Experiment gives GaAs (F-43m) a surface energy of 0.76 J/m² (single crystal, (110) face, double cantilever beam). The (210) surface of SC16 GaAs (Pa-3) was studied in r²SCAN+rVV10, where its surface energy equals 0.83 J/m².
Within HSE06, Ba8Sr7WO4(O2)14 (P1, No. 1) is found to have a calculated band gap of 3.17 eV.
Within r2SCAN, Cu4In (I4/m, No. 87) is found to have a shear modulus of 25 GPa and a Young's modulus of 71 GPa.
Within r²SCAN+rVV10, TbBiCl6 (Amm2, No. 38) is found to have a volume of 24.3 Å³ per atom.
Nd2ThSi4 (Immm, No. 71) was studied in r2SCAN, where its formation energy equals -0.76 eV per atom.
Gd2W4O15 (P-1, No. 2) was studied in r2SCAN, where its volume equals 15.3 Å³ per atom.
ZrMoSi (Pnma, No. 62) was studied in r2SCAN, where its density equals 7.07 g/cm³, its energy above competing phases equals -61 meV/atom, its cohesive energy equals 6.08 eV/atom and its states at Fermi level equals 0.41 per eV per atom.
The (221) surface plane of CsCl-type OsAl was studied in r²SCAN+rVV10, where its work function equals 4.99 eV.
Within r²SCAN+rVV10, NdAg3Te3 (R-3, No. 148) is found to have a bulk modulus of 42 GPa.
The (101) surface of MnPt (P4/mmm) was studied in RPBE, where its adsorption energy of O by RPBE equals 0.002 eV.
Within HSE06, Sr3Co2O6 (R-3c, No. 167) is found to have a calculated band gap of 2.68 eV.
Within r2SCAN, the (0001) surface plane of CaLaAl (P6_3/mmc, No. 194) is found to have a surface energy of 0.88 J/m².
Within r2SCAN, the (100) surface plane of D03 Fe3Ga is found to have a surface energy of 2.07 J/m².
The (100) surface plane of MnFe4Si3 (Amm2, No. 38) was studied in the study of adsorption in BEEF-vdW (on RPBE's structures), where its spread of the adsorption energy of COOH over BEEF-vdW's ensemble equals 0.20 eV, its spread of the adsorption energy of COOH less that of HCOO over BEEF-vdW's ensemble equals 0.22 eV and its spread of the adsorption energy of HCOO over BEEF-vdW's ensemble equals 0.27 eV.
Within r2SCAN, the (111) surface plane of gamma-Sr3WO6 is found to have a surface energy of 0.99 J/m².
The (001) surface of Sr3Al2O6 (I4/mmm) was studied in HSE06, as a correction to r²SCAN+rVV10, where its ionisation energy by HSE06 equals 4.42 eV and its electron affinity by HSE06 at the most stable face equals 0.74 eV.